We ran r2SCAN+rVV10 on DyH2Br in No. 166 and found that its E_f is -1.28 eV/atom.
When Ca2Al3 in No. 43 is calculated with r2SCAN, the E_f is -0.28 eV/atom.